Compound  Space group  System  Theory  Result
LuYSc₂O₆  Pmn2₁  temperature: 300  r2SCAN  lattice thermal conductivity in its best direction at 300 K by the Boltzmann equation in r2SCAN 2.61 W/(m K); lattice thermal conductivity in its worst direction at 300 K by the Boltzmann equation in r2SCAN 2.41 W/(m K); ratio of the best direction's lattice thermal conductivity to the worst's at 300 K by the Boltzmann equation in r2SCAN 1.08; mean lattice thermal conductivity with one isotope of each element at 300 K by the Boltzmann equation in r2SCAN 2.49 W/(m K); mean width of the phonons, as a share of their frequency, in r2SCAN at 300 K 4.3 %; share of the lattice thermal conductivity that is tunnelling between modes at 300 K by the Boltzmann equation in r2SCAN 24 %
K₃Cu₃P₂  R3̄m  temperature: 300  r2SCAN+rVV10  lattice thermal conductivity in its best direction at 300 K by the Boltzmann equation in r2SCAN 1.46 W/(m K); lattice thermal conductivity in its worst direction at 300 K by the Boltzmann equation in r2SCAN 1.23 W/(m K); ratio of the best direction's lattice thermal conductivity to the worst's at 300 K by the Boltzmann equation in r2SCAN 1.19; mean lattice thermal conductivity with one isotope of each element at 300 K by the Boltzmann equation in r2SCAN 1.39 W/(m K); mean width of the phonons, as a share of their frequency, in r2SCAN with dispersion forces at 300 K 3.0 %; share of the lattice thermal conductivity that is tunnelling between modes in r2SCAN with dispersion forces at 300 K 12 %
Cs2VSbO6  P21/m  temperature: 300  r2SCAN  lattice thermal conductivity in its best direction at 300 K by the Boltzmann equation in r2SCAN 2.16 W/(m K); lattice thermal conductivity in its worst direction at 300 K by the Boltzmann equation in r2SCAN 0.46 W/(m K); ratio of the best direction's lattice thermal conductivity to the worst's at 300 K by the Boltzmann equation in r2SCAN 4.73; mean lattice thermal conductivity with one isotope of each element at 300 K by the Boltzmann equation in r2SCAN 1.11 W/(m K); mean width of the phonons, as a share of their frequency, at 300 K by the Boltzmann equation in r2SCAN 6.2 %; share of the lattice thermal conductivity that is tunnelling between modes at 300 K by the Boltzmann equation in r2SCAN 22 %
Be2PdS3  P42/mmc  temperature: 300  r2SCAN  lattice thermal conductivity in its best direction at 300 K by the Boltzmann equation in r2SCAN 63.89 W/(m K); lattice thermal conductivity in r2SCAN at 300 K in the worst direction 16.79 W/(m K); ratio of the lattice thermal conductivity in r2SCAN at 300 K in the best direction to that in the worst 3.8; mean lattice thermal conductivity with one isotope of each element at 300 K by the Boltzmann equation in r2SCAN 52.46 W/(m K); mean width of the phonons, as a share of their frequency, in r2SCAN at 300 K 0.4 %; share of the lattice thermal conductivity that is tunnelling between modes at 300 K by the Boltzmann equation in r2SCAN 0.0 %
Na₄UO₅  I4/m  temperature: 300  r2SCAN  lattice thermal conductivity in its best direction at 300 K by the Boltzmann equation in r2SCAN 6.66 W/(m K); mean lattice thermal conductivity with one isotope of each element at 300 K by the Boltzmann equation in r2SCAN 5.53 W/(m K); share of the heat-carrying phonons' scattering that is by four-phonon collisions at 300 K by the Boltzmann equation in r2SCAN 12 %; free path beyond which half of the heat is carried at 300 K by the Boltzmann equation in r2SCAN 50.5 nm
Sm₃Ga₅SnO₁₄  P3  temperature: 300  r2SCAN  lattice thermal conductivity in its best direction at 300 K by the Boltzmann equation in r2SCAN 2.02 W/(m K); mean lattice thermal conductivity with one isotope of each element at 300 K by the Boltzmann equation in r2SCAN 1.59 W/(m K); share of the heat-carrying phonons' scattering that is by four-phonon collisions at 300 K by the Boltzmann equation in r2SCAN 13 %; free path beyond which half of the heat is carried at 300 K by the Boltzmann equation in r2SCAN 9.2 nm; lattice thermal conductivity along a at 300 K by the Boltzmann equation in r2SCAN 1.37 W/(m K); lattice thermal conductivity along b at 300 K by the Boltzmann equation in r2SCAN 1.37 W/(m K)
SmVO₄  I4₁/amd  temperature: 300  r2SCAN  lattice thermal conductivity in its best direction at 300 K by the Boltzmann equation in r2SCAN 10.41 W/(m K); mean lattice thermal conductivity with one isotope of each element at 300 K by the Boltzmann equation in r2SCAN 9.01 W/(m K); share of the heat-carrying phonons' scattering that is by four-phonon collisions at 300 K by the Boltzmann equation in r2SCAN 7 %; free path beyond which half of the heat is carried at 300 K by the Boltzmann equation in r2SCAN 43.5 nm; lattice thermal conductivity along a at 300 K by the Boltzmann equation in r2SCAN 8.17 W/(m K); lattice thermal conductivity along b at 300 K by the Boltzmann equation in r2SCAN 8.17 W/(m K)
Ca2Ge  Fm-3m  temperature: 300  r2SCAN  lattice thermal conductivity in its best direction at 300 K by the Boltzmann equation in r2SCAN 6.52 W/(m K); mean lattice thermal conductivity with one isotope of each element at 300 K by the Boltzmann equation in r2SCAN 6.77 W/(m K); share of the heat-carrying phonons' scattering that is by four-phonon collisions at 300 K by the Boltzmann equation in r2SCAN 9 %; free path beyond which half of the heat is carried at 300 K by the Boltzmann equation in r2SCAN 14.6 nm